Simulation summary

LiGeTaO5 (C2/c, No. 15); r2SCAN meta-GGA; field gradient Vzz (Li) -0.137 ×10²¹ V/m²; field gradient's asymmetry (Li) 0.67; quadrupole coupling size (Li) 0.133 MHz; highest NQR line (Li) 0.071 MHz; field gradient Vzz (Ge) -2.76 ×10²¹ V/m²; field gradient's asymmetry (Ge) 0.57
Ga2RhMn (P4/mmm, No. 123); r2SCAN meta-GGA; field gradient Vzz (Mn) 3.74 ×10²¹ V/m²; field gradient's asymmetry (Mn) 0.00; quadrupole coupling size (Mn) 29.8 MHz; highest NQR line (Mn) 8.94 MHz; field gradient Vzz (Rh) 4.98 ×10²¹ V/m²; field gradient's asymmetry (Rh) 0.00
KNaIn2Cl8 (I-4); r²SCAN+rVV10; field gradient Vzz (K) 0.024 ×10²¹ V/m²; field gradient's asymmetry (K) 0.00; quadrupole coupling size (K) 0.036 MHz; highest NQR line (K) 0.018 MHz; field gradient Vzz (Na) 0.135 ×10²¹ V/m²; field gradient's asymmetry (Na) 0.00
Cs2CdCr4O14·2H2O (P-1); r2SCAN meta-GGA; field gradient Vzz (Cs) -3.86 ×10²¹ V/m²; field gradient's asymmetry (Cs) 0.88; quadrupole coupling size (Cs) 0.320 MHz; highest NQR line (Cs) 0.063 MHz; field gradient Vzz (Cd) -4.27 ×10²¹ V/m²; field gradient's asymmetry (Cd) 0.99
Mn2WB (Cmcm, No. 63); r2SCAN meta-GGA; field gradient Vzz (W) 15.8 ×10²¹ V/m²; field gradient's asymmetry (W) 0.11; field gradient Vzz (Mn) -1.83 ×10²¹ V/m²; field gradient's asymmetry (Mn) 0.44; quadrupole coupling size (Mn) 14.6 MHz; highest NQR line (Mn) 4.24 MHz
La4SrTe5 (C2/m, No. 12); r²SCAN+rVV10; field gradient Vzz (Sr) -0.24 ×10²¹ V/m²; field gradient's asymmetry (Sr) 0.97; quadrupole coupling size (Sr) 1.78 MHz; highest NQR line (Sr) 0.273 MHz
Au3Pd2Ba (P6/mmm, No. 191); r2SCAN meta-GGA; field gradient Vzz (Ba) 8.92 ×10²¹ V/m²; field gradient's asymmetry (Ba) 0.00; quadrupole coupling size (Ba) 50.9 MHz; highest NQR line (Ba) 25.5 MHz; field gradient Vzz (Pd) -7.69 ×10²¹ V/m²; field gradient's asymmetry (Pd) 0.00
Rh4MgSr2Ge3 (P-4m2, No. 115); r2SCAN meta-GGA; field gradient Vzz (Sr) 1.71 ×10²¹ V/m²; field gradient's asymmetry (Sr) 0.69; quadrupole coupling size (Sr) 12.6 MHz; highest NQR line (Sr) 2.02 MHz; field gradient Vzz (Mg) 0.47 ×10²¹ V/m²; field gradient's asymmetry (Mg) 0.00